{"compound": "brucite-type H2FeO2", "system": "two-dimensional crystal, 3-layer slab", "method": "LDA+U", "remark": "doubtful", "magnetic moment [μB/atom]": 0.80}
{"compound": "thenardite (Na2SO4)", "space_group": "Fddd", "system": "(010) surface, 12.2 Å film", "method": "HSE03", "ionization potential [eV]": 7.55}
{"compound": "tetragonal Al3As2Sb (1 0 0)", "space_group": "No. 119", "system": "4.2-Å-thick slab", "method": "rSCAN", "remark": "doubtful: it includes the strain energy of another functional's geometry", "surface energy [J/m2]": 0.60}
{"compound": "tetragonal ordered HfSn0.5Si0.25Ge0.25O4", "space_group": "No. 115", "method": "DFT (PBE)", "density [g/cm³]": 7.316, "mean distance to the nearest neighbour [Å]": 1.876, "lattice constant a [Å]": 6.758, "lattice constant c [Å]": 6.501, "mean distance from Si to its 4 nearest neighbours [Å]": 1.662, "mean distance from Ge to its 4 nearest neighbours [Å]": 1.775}